At the r²SCAN level, Sn2Ba (P-3m1, No. 164) shows a bulk modulus K of 37 GPa.